First-principles data

With r²SCAN, we obtain for a tetragonal ordered Hf0.5Zr0.5TiAs(100) slab (space group I4mm) (5.6-Å-thick slab) an average nearest-neighbor distance ⟨d_NN⟩ of 2.698 Å, a film thickness (nucleus to nucleus) of 4.123 Å and a shortest interatomic distance of 2.629 Å.
With GGA-PBEsol, we obtain for a (010) film of Ta2NbP (about 14 Å thick (on the ordered crystal's own axes), with Mo for the outermost Nb) an average nearest-neighbor distance ⟨d_NN⟩ of 2.523 Å, a geometric thickness (center to center of the outermost atoms) of 12.56 Å and a shortest interatomic distance between a substituted site and the remainder of the film of 2.394 Å.
Calculations on a rhombohedral ordered In0.2Ga0.8P0.2Sb0.8(11-20) slab (space group R3m) (8.6-Å-thick slab) with r²SCAN yield an average nearest-neighbor distance ⟨d_NN⟩ of 2.582 Å, a film thickness (nucleus to nucleus) of 7.730 Å and a shortest interatomic distance of 2.369 Å.
With r²SCAN, we obtain for a rhombohedral Ca3La2(11-20) slab (space group R-3m) (7.5-Å-thick slab) an average nearest-neighbor distance ⟨d_NN⟩ of 3.593 Å, a film thickness (nucleus to nucleus) of 5.831 Å and a shortest interatomic distance of 3.157 Å.
With GGA-PBEsol, we obtain for a monoclinic SrSbS2I(010) slab (space group P2_1/m) (7.9-Å-thick slab) an average nearest-neighbor distance ⟨d_NN⟩ of 2.661 Å, a film thickness (nucleus to nucleus) of 5.542 Å and a shortest interatomic distance of 2.391 Å.
Calculations on an orthorhombic ordered CdSe0.4Te0.6(100) slab (space group Imm2) (9.0-Å-thick slab) with HSE yield an average nearest-neighbor distance ⟨d_NN⟩ of 2.672 Å, a film thickness (nucleus to nucleus) of 7.464 Å and a shortest interatomic distance of 2.595 Å.
With r²SCAN, we obtain for a trigonal Rh7Ni2(0001) slab (space group P-31m) (12.8-Å-thick slab) an average nearest-neighbor distance ⟨d_NN⟩ of 2.585 Å, a film thickness (nucleus to nucleus) of 10.62 Å and a shortest interatomic distance of 2.562 Å.
Calculations on the (001) surface of Mg5Rh6Cu (space group Immm) (19.4 Å film) with r²SCAN yield an average nearest-neighbor distance ⟨d_NN⟩ of 2.605 Å, a film thickness (nucleus to nucleus) of 17.76 Å and a shortest interatomic distance of 2.518 Å.
Calculations on a rhombohedral CoNiCu6(11-20) slab (space group R3m) (6.2-Å-thick slab) with GGA-PBEsol yield an average nearest-neighbor distance ⟨d_NN⟩ of 2.417 Å, a film thickness (nucleus to nucleus) of 4.906 Å and a shortest interatomic distance of 2.282 Å.
Calculations on the (100) surface of RbCuCl3 (space group I4/mcm) (3.5 Å film) with r²SCAN yield an average nearest-neighbor distance ⟨d_NN⟩ of 2.423 Å, a film thickness (nucleus to nucleus) of 2.525 Å and a shortest interatomic distance of 2.174 Å.
With r²SCAN, we obtain for the (101) surface of Ir2PdGa3 (space group P4/mmm) (8.4 Å film) an average nearest-neighbor distance ⟨d_NN⟩ of 2.528 Å, a film thickness (nucleus to nucleus) of 7.221 Å and a shortest interatomic distance of 2.465 Å.
With GGA-PBEsol, we obtain for the (101) surface of Fe2CoB2 (space group P4/mbm) (3.8 Å film) an average nearest-neighbor distance ⟨d_NN⟩ of 1.960 Å, a film thickness (nucleus to nucleus) of 3.030 Å and a shortest interatomic distance of 1.769 Å.
With r²SCAN, we obtain for a tetragonal Hf2Au3(110) slab (space group I4/mmm) (4.9-Å-thick slab) an average nearest-neighbor distance ⟨d_NN⟩ of 2.768 Å, a film thickness (nucleus to nucleus) of 2.760 Å and a shortest interatomic distance of 2.752 Å.
With r²SCAN, we obtain for a mu-phase Ta7Ni6(10-11) slab (8.3-Å-thick slab) an average nearest-neighbor distance ⟨d_NN⟩ of 2.510 Å, a film thickness (nucleus to nucleus) of 7.591 Å and a shortest interatomic distance of 2.332 Å.
Calculations on a tetragonal Ti5Te4(110) slab (space group I4/m) (21.4-Å-thick slab) with r²SCAN yield an average nearest-neighbor distance ⟨d_NN⟩ of 2.767 Å, a film thickness (nucleus to nucleus) of 19.27 Å and a shortest interatomic distance of 2.712 Å.
With r²SCAN, we obtain for a hexagonal ZrPd2Sb(10-10) slab (space group P6_3/mmc) (7.7-Å-thick slab) an average nearest-neighbor distance ⟨d_NN⟩ of 2.621 Å, a film thickness (nucleus to nucleus) of 5.988 Å and a shortest interatomic distance of 2.562 Å.
Calculations on a tetragonal Mg2Au2Ag(101) slab (space group P4/mbm) (11.9-Å-thick slab) with r²SCAN yield an average nearest-neighbor distance ⟨d_NN⟩ of 2.705 Å, a film thickness (nucleus to nucleus) of 10.90 Å and a shortest interatomic distance of 2.598 Å.
With GGA-PBEsol, we obtain for the (010) surface of PdSnS (space group Pca21) (12.2 Å film) an average nearest-neighbor distance ⟨d_NN⟩ of 2.435 Å, a film thickness (nucleus to nucleus) of 9.954 Å and a shortest interatomic distance of 2.328 Å.
Calculations on the (010) surface of ScZnSn (space group Pnma) (4.3 Å film) with r²SCAN yield an average nearest-neighbor distance ⟨d_NN⟩ of 2.814 Å, a film thickness (nucleus to nucleus) of 2.803 Å and a shortest interatomic distance of 2.772 Å.
Calculations on a monoclinic Ga2SSe2(010) slab (space group Cm) (5.6-Å-thick slab) with HSE yield an average nearest-neighbor distance ⟨d_NN⟩ of 2.269 Å, a film thickness (nucleus to nucleus) of 6.276 Å and a shortest interatomic distance of 2.175 Å.
Calculations on a monoclinic LaZnAl(110) slab (space group C2/m) (7.9-Å-thick slab) with r²SCAN yield an average nearest-neighbor distance ⟨d_NN⟩ of 2.714 Å, a film thickness (nucleus to nucleus) of 6.453 Å and a shortest interatomic distance of 2.490 Å.
Calculations on a trigonal ordered Sr0.25Ca0.75Cu(11-20) slab (space group P3m1) (4.2-Å-thick slab) with r²SCAN yield an average nearest-neighbor distance ⟨d_NN⟩ of 2.645 Å, a film thickness (nucleus to nucleus) of 2.136 Å and a shortest interatomic distance of 2.337 Å.
Calculations on a rhombohedral Ta2NbP3(10-10) slab (space group R32) (6.6-Å-thick slab) with r²SCAN yield an average nearest-neighbor distance ⟨d_NN⟩ of 2.466 Å, a film thickness (nucleus to nucleus) of 5.324 Å and a shortest interatomic distance of 2.437 Å.
Calculations on the (100) surface of TaMoSi (space group Pnma) (6.8 Å film) with r²SCAN yield an average nearest-neighbor distance ⟨d_NN⟩ of 2.494 Å, a film thickness (nucleus to nucleus) of 5.432 Å and a shortest interatomic distance of 2.374 Å.
With r²SCAN, we obtain for the (101) surface of Hf4FeGa (space group P4/mcc) (8.3 Å film) an average nearest-neighbor distance ⟨d_NN⟩ of 2.571 Å, a film thickness (nucleus to nucleus) of 6.817 Å and a shortest interatomic distance of 2.425 Å.
Calculations on a tetragonal Co3Ni2Si5(110) slab (space group P4/mmm) (7.9-Å-thick slab) with r²SCAN yield an average nearest-neighbor distance ⟨d_NN⟩ of 2.327 Å, a film thickness (nucleus to nucleus) of 6.106 Å and a shortest interatomic distance of 2.247 Å.
With HSE06+D3, we obtain for a sheet of YSI (space group Pmmn) (1 layer) an average nearest-neighbor distance ⟨d_NN⟩ of 2.814 Å, a geometric thickness (center to center of the outermost atoms) of 6.700 Å, a lattice constant a of 4.170 Å and a unit-cell edge length b of 5.305 Å.
Calculations on a (100) film of La2Rh2Bi (about 8 Å thick (on the ordered crystal's own axes), with Ce for the outermost La) with GGA-PBEsol (remark: doubtful) yield an average nearest-neighbor distance ⟨d_NN⟩ of 2.656 Å and a shortest interatomic distance between a substituted site and the remainder of the film of 2.546 Å.
Calculations on an orthorhombic Ru3Rh(100) slab (space group Imm2) (4.0-Å-thick slab) with r²SCAN yield an average nearest-neighbor distance ⟨d_NN⟩ of 2.458 Å, a film thickness (nucleus to nucleus) of 2.818 Å and a shortest interatomic distance of 2.380 Å.
With HSE, we obtain for a monoclinic SrVO3(010) slab (space group P2_1/m) (4.0-Å-thick slab) an average nearest-neighbor distance ⟨d_NN⟩ of 1.877 Å, a film thickness (nucleus to nucleus) of 2.117 Å and a shortest interatomic distance of 1.705 Å.
Calculations on a hexagonal Zr3Rh2NiGa3(10-10) slab (space group P-62m) (18.5-Å-thick slab) with r²SCAN yield an average nearest-neighbor distance ⟨d_NN⟩ of 2.605 Å, a film thickness (nucleus to nucleus) of 16.81 Å and a shortest interatomic distance of 2.478 Å.
With r²SCAN, we obtain for a rhombohedral BaOsF6(11-20) slab (space group R-3) (7.5-Å-thick slab) an average nearest-neighbor distance ⟨d_NN⟩ of 2.038 Å, a film thickness (nucleus to nucleus) of 6.688 Å and a shortest interatomic distance of 1.884 Å.